r²SCAN+rVV10 run on orthorhombic In4GeS3 (Pmmn) finished: mean Bader atomic volume of indium = 22.4 Å3, mean Bader atomic volume of germanium = 28.8 Å3, mean Bader atomic volume of sulfur = 28.3 Å3
r2SCAN meta-GGA run on monoclinic BaGaF5 (C2/c) finished: mean Bader atomic volume of barium = 25.1 Å3, mean Bader atomic volume of gallium = 6.7 Å3, mean Bader atomic volume of fluorine = 16.2 Å3
r2SCAN meta-GGA run on rhombohedral Li4Pa3HfSe8 (R-3m) finished: mean Bader atomic volume of lithium = 4.0 Å3, mean Bader atomic volume of protactinium = 22.2 Å3, mean Bader atomic volume of hafnium = 15.0 Å3, mean Bader atomic volume of selenium = 33.0 Å3
r2SCAN meta-GGA run on Na4Al3Si9O24Cl (P1) finished: mean Bader atomic volume of sodium = 9.5 Å3, mean Bader atomic volume of aluminum = 3.5 Å3, mean Bader atomic volume of silicon = 2.7 Å3, mean Bader atomic volume of oxygen = 17.8 Å3, mean Bader atomic volume of chlorine = 44.1 Å3